perovskite CaTiO₃:Hf (3 Hf_Ti per 8 f.u.), one quasi-random cell, stress-free; PBEsol (remark: not checked against measurements); energy relative to 0.625 perovskite CaTiO3 + 0.375 perovskite CaHfO3: 62.9 meV per formula unit